Computed values

Calculations on Ba3Fe2RhO9 (P-3m1) with r²SCAN+U yield an occupation n_2p per O atom of 5.1 and an occupied O 2p band centre relative to the VBM of -2.03 eV. Calculations on Ag9Zr (C2/m, monoclinic) with r2SCAN meta-GGA yield a free-carrier plasma frequency of 4.19 eV, an rms band velocity at the Fermi level of 5.52 ×10⁵ m/s, a ρλ of 17.1 ×10⁻¹⁶ Ω m², a lowest plasma frequency ω_p of 3.70 eV, a largest principal value of ω_p of 4.42 eV and a product of resistivity and electron mean free path along the most favourable axis of 15.0 ×10⁻¹⁶ Ω m². With r2SCAN meta-GGA, we obtain for Cu2MnPd8 (C2/m, monoclinic) a first-neighbor distance r(Pd–Cu) of 2.64 Å, a smallest palladium–palladium separation d_min of 2.69 Å and a first-neighbor distance r(Mn–Pd) of 2.71 Å. With r²SCAN+U, we obtain for CaNi2F6 (P-31m) a valence-band hole effective mass within the ab plane of 26 mₑ and a m_h* along c of 18 mₑ. Calculations on Cl5MnTl3 (I4/mcm, tetragonal) with HSE06 hybrid DFT yield a calculated smallest valence-to-conduction band separation at the same k-point of 3.92 eV and a calculated E_g (with SOC) of 3.66 eV. With r²SCAN shifted to the HSE06 gap, we obtain for AuH2K (Pnma, orthorhombic) a threshold energy for direct absorption of 1 per micrometer of 3.43 eV, a calculated onset energy in excess of the band gap E_g of 0.39 eV, a threshold energy for direct absorption of 10 per micrometer of 3.54 eV, an α_dir(589 nm) of 0.00 per μm and an ideal solar cell efficiency η (thickness L = 0.5 μm, direct absorption) of 1.4 %. Calculations on AsPt5Tl (P4/mmm, tetragonal) with r2SCAN meta-GGA yield a ⟨V_Bader⟩(Pt) of 17.9 Å³, a ⟨V_Bader⟩(Tl) of 15.6 Å³ and a ⟨V_Bader⟩(As) of 12.4 Å³. Calculations on AgCoSe4 (P2/m) with r2SCAN meta-GGA yield a ⟨V_Bader⟩(Co) of 10.6 Å³, a ⟨V_Bader⟩(Ag) of 18.9 Å³ and a ⟨V_Bader⟩(Se) of 23.7 Å³.